gas-phase ligand exchange Ti(N(CH3)2)2Cl2 + SiH3N(CH3)2 → Ti(N(CH3)2)3Cl + SiH3Cl
functional: PW6B95-D3(BJ)//ωB97X-D3(BJ)
remark: not checked against measurements
reaction enthalpy at 298 K: 28.4 kJ/mol

gas-phase abstraction Hf(N(CH3)2)3Cp + CH3 → Hf(CH3NCH2)(N(CH3)2)2Cp + CH4
functional: r2SCAN-D4//ωB97X-D3(BJ)
remark: the same calculation in ωB97M-V missed its lab check on transition metals' reaction enthalpies
reaction enthalpy at 298 K: -68.4 kJ/mol

gas-phase protolytic ligand exchange between GaF3 and CH3CH(CH3)OH forming Ga(CH3CH(CH3)O)F2 and HF
functional: PBE0-D3(BJ)//ωB97X-D3(BJ)
reaction enthalpy at 298 K: 10.2 kJ/mol

gas-phase protolysis SiCl(CH3)2(N(CH3)2) + HCl → SiCl2(CH3)(N(CH3)2) + CH4
functional: r2SCAN-D4//ωB97X-D3(BJ)
reaction enthalpy at 298 K: -101.0 kJ/mol